formula; symmetry; system; method; surface energy [J m⁻²]
trigonal Sr3MnSi2O8(11-20); #164; top layer 2 O, then Sr3MnSi2O4; r²SCAN+U; 0.86
rutile MgF2(100); -; top layer F, then Mg; r2SCAN; 0.88